{"formula": "Tl3BSe3", "sg": "P21/m", "xc": "DFT (PBE)", "volumetric mass density [g/cm^3]": 6.60, "decomposition energy ΔE_d (compound minus competing phases) [meV atom⁻¹]": -5, "cohesive energy E_c [eV/atom]": 3.20}
{"formula": "PbSbO2I", "sg": "Cmcm", "xc": "r2SCAN+rVV10", "volumetric mass density [g/cm^3]": 7.49, "decomposition energy ΔE_d (compound minus competing phases) [meV atom⁻¹]": -43, "cohesive energy E_c [eV/atom]": 3.87}
{"formula": "Ir2P (diiridium phosphide)", "sg": "Fm-3m", "lab value": "density 16.163 g/cm³ (x-ray)", "xc": "DFT (r2SCAN)", "volumetric mass density [g/cm^3]": 16.16, "cohesive energy E_c [eV/atom]": 6.35, "DOS at E_F [per eV per atom]": 0.25}
{"formula": "NaHgOBr", "sg": "Pmma", "xc": "DFT (PBE)", "volumetric mass density [g/cm^3]": 5.33, "decomposition energy ΔE_d (compound minus competing phases) [meV atom⁻¹]": -18, "cohesive energy E_c [eV/atom]": 2.41}
{"formula": "Hg3Se2Br2", "sg": "I213", "lab value": "Hg3Se2Br2 (C2/m): density 7.24 g/cm³ (powder)", "xc": "r2SCAN+rVV10", "volumetric mass density [g/cm^3]": 7.50, "cohesive energy E_c [eV/atom]": 1.96}
{"formula": "YAuSe2", "sg": "Pnnm", "xc": "r2SCAN+rVV10", "volumetric mass density [g/cm^3]": 7.34, "decomposition energy ΔE_d (compound minus competing phases) [meV atom⁻¹]": 70, "cohesive energy E_c [eV/atom]": 4.72}
{"formula": "Ca3MgO4", "sg": "C2/m", "case": "no spin", "xc": "r2SCAN+U", "volumetric mass density [g/cm^3]": 3.38}
{"formula": "ordered Rb0.75Li0.25Pb", "sg": "Cmcm", "xc": "DFT (PBE)", "volumetric mass density [g/cm^3]": 5.53, "decomposition energy ΔE_d (compound minus competing phases) [meV atom⁻¹]": -4, "cohesive energy E_c [eV/atom]": 2.21}
{"formula": "CaNiC2", "sg": "Amm2", "xc": "DFT (r2SCAN)", "volumetric mass density [g/cm^3]": 4.10, "decomposition energy ΔE_d (compound minus competing phases) [meV atom⁻¹]": -61, "cohesive energy E_c [eV/atom]": 5.75, "DOS at E_F [per eV per atom]": 0.09}
{"formula": "Na5Te3", "sg": "I4/m", "xc": "r2SCAN+rVV10", "volumetric mass density [g/cm^3]": 3.08, "decomposition energy ΔE_d (compound minus competing phases) [meV atom⁻¹]": 68, "cohesive energy E_c [eV/atom]": 2.62}
{"formula": "CsC2N3 (cesium dicyanamide)", "sg": "P1", "xc": "r2SCAN+rVV10", "volumetric mass density [g/cm^3]": 3.18, "cohesive energy E_c [eV/atom]": 5.35}
{"formula": "K2CuMnBr6", "sg": "P21/c", "xc": "r2SCAN+U+rVV10", "volumetric mass density [g/cm^3]": 4.06, "decomposition energy ΔE_d (compound minus competing phases) [meV atom⁻¹]": 25}
{"formula": "Mn3Co2Rh4Ge3", "sg": "P-3m1", "xc": "DFT (r2SCAN)", "volumetric mass density [g/cm^3]": 9.61, "decomposition energy ΔE_d (compound minus competing phases) [meV atom⁻¹]": 6, "cohesive energy E_c [eV/atom]": 4.85, "DOS at E_F [per eV per atom]": 0.25}
{"formula": "LaNiH7", "sg": "P63/mmc", "xc": "DFT (r2SCAN)", "volumetric mass density [g/cm^3]": 4.80, "decomposition energy ΔE_d (compound minus competing phases) [meV atom⁻¹]": 95, "cohesive energy E_c [eV/atom]": 3.06}
{"formula": "Y2ZnTlBi", "sg": "R3m", "xc": "DFT (r2SCAN)", "volumetric mass density [g/cm^3]": 8.11, "cohesive energy E_c [eV/atom]": 3.44, "DOS at E_F [per eV per atom]": 0.472}
{"formula": "NaRu2As2", "sg": "I4/mmm", "xc": "r2SCAN+rVV10", "volumetric mass density [g/cm^3]": 7.06, "cohesive energy E_c [eV/atom]": 4.53, "DOS at E_F [per eV per atom]": 0.471}
{"formula": "CsCl-type potassium fluoride", "lab value": "KF (Fm-3m): cohesive energy 3.8 eV per atom (from formation heats); KF (carobbiite, Fm-3m): density 2.48 g/cm³", "xc": "DFT (r2SCAN)", "volumetric mass density [g/cm^3]": 3.00, "decomposition energy ΔE_d (compound minus competing phases) [meV atom⁻¹]": 57, "cohesive energy E_c [eV/atom]": 3.74}
{"formula": "YTiGe3", "sg": "P63/mmc", "xc": "optB86b-vdW", "volumetric mass density [g/cm^3]": 6.15, "decomposition energy ΔE_d (compound minus competing phases) [meV atom⁻¹]": 44, "DOS at E_F [per eV per atom]": 0.25}
{"formula": "EuGaO2Cl", "sg": "C2/m", "xc": "DFT (r2SCAN)", "volumetric mass density [g/cm^3]": 5.52, "decomposition energy ΔE_d (compound minus competing phases) [meV atom⁻¹]": 43, "cohesive energy E_c [eV/atom]": 4.91}
{"formula": "LiAs2F7", "sg": "Cm", "xc": "r2SCAN+rVV10", "volumetric mass density [g/cm^3]": 3.41, "decomposition energy ΔE_d (compound minus competing phases) [meV atom⁻¹]": 57, "cohesive energy E_c [eV/atom]": 3.82}
{"formula": "La2Fe3Co4", "sg": "R-3m", "xc": "DFT (PBE)", "volumetric mass density [g/cm^3]": 8.02, "decomposition energy ΔE_d (compound minus competing phases) [meV atom⁻¹]": 117, "cohesive energy E_c [eV/atom]": 4.78, "DOS at E_F [per eV per atom]": 1.32}
{"formula": "MnUO4 (manganese uranate)", "sg": "Imma", "lab value": "density 7.57 g/cm³ (X-ray density)", "xc": "r2SCAN+rVV10", "volumetric mass density [g/cm^3]": 7.89, "decomposition energy ΔE_d (compound minus competing phases) [meV atom⁻¹]": 18, "cohesive energy E_c [eV/atom]": 6.40}
{"formula": "Cs3Au5Te4", "sg": "C2/m", "xc": "r2SCAN+rVV10", "volumetric mass density [g/cm^3]": 6.78, "cohesive energy E_c [eV/atom]": 3.17}
{"formula": "zinc-blende beryllium selenide", "lab value": "density 4.315 g/cm³ (sphalerite), cohesive energy 725 kJ/mol (heats of formation)", "xc": "DFT (r2SCAN)", "volumetric mass density [g/cm^3]": 4.25, "cohesive energy E_c [eV/atom]": 4.10}